DFT results

At the PBEsol level, Nb3CN2 in P-3m1, no. 164 shows an energy of formation of -1.02 eV/atom.
According to LDA, WAg in Cmme, no. 67 has an energy of formation of 0.31 eV/atom.
At the r2SCAN+rVV10 level, InPbAsI2 in P-6m2 shows an energy of formation of -0.46 eV/atom.
At the BLYP level, Au2AgSn in P-6m2, no. 187 shows an energy of formation of -0.09 eV/atom.
At the PBE+D3 level, ordered Mg0.5Hg0.25Zn0.25Te in Cm, no. 8 (remark: doubtful: it includes the strain energy of another functional's geometry) shows an energy of formation of -0.55 eV/atom.
At the MACE-MPA-0 (machine-learned potential) level, HfSi3O8 in P-4, no. 81 shows an energy of formation of -3.06 eV/atom.
According to PBE+D3(BJ), In2O2BrI in P4mm has an energy of formation of -1.13 eV/atom.
According to PET-OMAD-S (machine-learned potential), zinc-blende SnC in F-43m has an energy of formation of 0.76 eV/atom.